Calculated properties

Calculations on Al substituting for C in Cs2MgFeC6N6 (Fm-3m) (1 in 12) with r2SCAN+rVV10 yield a net spin moment of the cell of 1 μB and a largest spin moment on one atom of 0.604 μB.